Computed values

rhombohedral CaGa2As2 (10-14) grown on monoclinic Y2SiO5 (11-1); r2SCAN+rVV10; interfacial work of separation: 1.23 J/m2; shortest film–substrate distance: 1.97 Å; interface dipole: 1.61 eV
cubic SiGe (110) grown on cubic Na2Se (110); r2SCAN+rVV10; interfacial work of separation: 0.78 J/m2; shortest film–substrate distance: 2.39 Å; interface dipole: 2.05 eV
tetragonal Mo3B2 (201) grown on B1 MgO (100); r2SCAN+rVV10 (remark: this method failed a lab check: work of separation); interfacial work of separation: 0.85 J/m2
P213 CoSi(100) on P42/mmc PtS(101); r2SCAN+rVV10 (remark: this method failed a lab check: work of separation); interfacial work of separation: 1.83 J/m2
amorphous Lu0.6Ta0.4O1.9 on monolayer WSe2; dielectric-dependent PBE0 (remark: a learned potential made the glass; this method failed its lab check); calculated E_g,ins: 5.944 eV
cubic pyrochlore Ca2Ta2O7 (110) grown on M-LiTa3O8 (110); r2SCAN+rVV10; interfacial work of separation: 1.19 J/m2; shortest film–substrate distance: 1.92 Å; interface dipole: -2.38 eV
SiO2/Si(110) graded interface with As substituted for Si, 1.59 x 10^14 cm^-2; HSE06 (remark: another sort of site lies lower; a nearly equal site gives another shift; energies inside the oxide are probably several eV too high; an idealized interface; this method failed its lab check); total energy with the impurity replacing Si in the interior of Si minus that with it at the main interface site: -0.03 eV; E_rel (substitutional, Si atomic layer 2, main interface site = 0): 0.00 eV; energy of the dopant on an interfacial O site with respect to the main interface site: -0.16 eV; energy change on moving the impurity from the main interface site to the Si site in the bulk of SiO2: 6.24 eV
bct In (101) grown on orthorhombic SrGa2Te4 (010); r2SCAN+rVV10 (remark: this method failed a lab check: work of separation); interfacial work of separation: 0.43 J/m2
I4/mmm BaO2(001) on P-62m CaP(10-10); r2SCAN+rVV10 with HSE06 band edges; valence band discontinuity ΔE_v (positive if higher in BaO2): -2.39 eV; conduction band discontinuity ΔE_c (positive if higher in BaO2): 0.44 eV
YRh–6H-SiC (000-1) interface; r2SCAN with HSE06 band edges (remark: this method failed its lab check); Schottky barrier height for electrons: 1.36 eV; Schottky barrier height for holes: 1.55 eV
Pnma CaMnO3(100) on P2/c InTaO4(110); r2SCAN+rVV10; interfacial work of separation: 2.09 J/m2; shortest film–substrate distance: 1.84 Å; interface dipole: -0.16 eV
Er5Si3–Si (111) interface, with interfacial P; r2SCAN; areal energy density of the interface: -0.06 J/m2
P31c Si3N4(10-10) on Fm-3m PbTe(110); r2SCAN+rVV10 with HSE06 band edges; valence band discontinuity ΔE_v (positive if higher in Si3N4): -1.85 eV
Cr3Ga–6H-SiC (0001) interface; r2SCAN; areal energy density of the interface: 2.35 J/m2
B1 LiH (100) grown on hexagonal Al5C3N (0001); r2SCAN+rVV10; interfacial work of separation: 0.80 J/m2; shortest film–substrate distance: 2.00 Å; interface dipole: -0.80 eV
Zr0.6Y0.4O1.8–4H-SiC interface; dielectric-dependent PBE0 (remark: a learned potential made the glass); calculated E_g,ins: 5.690 eV
AlF3 (11−20) (rhombohedral trifluoride structure)/CuPd (110) interface; r2SCAN+rVV10; interfacial distance: 2.66 Å
P-4m2 Ga2AsP(100) [zincblende (110)] on C2/m Al2O3(100); r2SCAN+rVV10 with HSE06 band edges; valence band discontinuity ΔE_v (positive if higher in Ga2AsP): 2.78 eV; conduction band discontinuity ΔE_c (positive if higher in Ga2AsP): -2.10 eV
BaO (001) (rock salt structure)/Cu (001) interface; r2SCAN+rVV10; interfacial distance: 2.46 Å
cubic GeTe (100)/marcasite-type OsSb2 (101) heterointerface; r2SCAN+rVV10 with HSE06 band edges; valence band discontinuity ΔE_v (positive if higher in GeTe): 0.22 eV; conduction band discontinuity ΔE_c (positive if higher in GeTe): -0.38 eV
Ru(0001) on AlF3(10−10) (rhombohedral trifluoride structure); r2SCAN+rVV10; interfacial distance: 2.98 Å
2D heterostructure W0.25Mo0.75Se2/WSSe; HSE06 with r2SCAN's spin-orbit shift; calculated bandgap of WSSe: 1.904 eV; calculated bandgap of W0.25Mo0.75Se2: 1.776 eV
interfacial arsenic impurity on silicon lattice sites, Ti5Si3(0001) on Si(111), 1.95 x 10^14 cm^-2; r2SCAN (remark: another sort of site lies lower; an idealized interface; this method failed its lab check); electron injection barrier at the contact: 0.48 eV; hole Schottky barrier height: 0.30 eV
P21/m TaSe3(001) on Ia-3d Y3Al5O12(110); r2SCAN+rVV10; shortest film–substrate distance: 1.79 Å
cubic CdS (100)/cubic InP (100) heterointerface, lattice match 2; r2SCAN+rVV10; valence band discontinuity ΔE_v (positive if higher in CdS): -0.50 eV [expt.: the interface of InP with CdS: valence band offset 0.77 eV (in size, (100) face, crystalline CdS on InP(100), photoemission)]
Au3Cu–GaAs (100) interface; r2SCAN with HSE06 band edges (remark: this method failed its lab check); Schottky barrier height for electrons: 0.73 eV; Schottky barrier height for holes: 0.49 eV
Pm-3m ScPt(110) on F-43m GaP(110); r2SCAN+rVV10 (remark: this method failed a lab check: work of separation); interfacial work of separation: 1.77 J/m2
Pm-3m TiRu(110) on P-3m1 Ta2C(0001); r2SCAN+rVV10; interfacial work of separation: 5.49 J/m2; shortest film–substrate distance: 2.66 Å; Φ(TiRu) − Φ(Ta2C): -0.44 eV
cubic CuI (110)/cubic InAs (110) heterointerface, lattice match 2; r2SCAN+rVV10 with dielectric-dependent hybrid r2SCAN band edges (remark: this method missed its lab check); valence band discontinuity ΔE_v (positive if higher in CuI): -0.20 eV; conduction band discontinuity ΔE_c (positive if higher in CuI): 2.45 eV
R32 Ga7Te10(01-12) on F-43m CdSe(110); r2SCAN+rVV10 with HSE06 band edges; valence band discontinuity ΔE_v (positive if higher in Ga7Te10): 0.76 eV; conduction band discontinuity ΔE_c (positive if higher in Ga7Te10): 0.86 eV
In0.625Al0.375P0.375Sb0.625/InAs0.6875P0.3125 on InAs(110); HSE06 with spin–orbit coupling; conduction band discontinuity ΔE_c (positive if higher in InAs0.6875P0.3125): -0.827 eV; valence band discontinuity ΔE_v (positive if higher in In0.625Al0.375P0.375Sb0.625): 0.344 eV; calculated bandgap of In0.625Al0.375P0.375Sb0.625: 0.958 eV; calculated bandgap of InAs0.6875P0.3125: 0.475 eV
hexagonal NbN (10-10) grown on wurtzite-derived Mg2PN3 (100); r2SCAN+rVV10 (remark: this method failed a lab check: work of separation); interfacial work of separation: 0.75 J/m2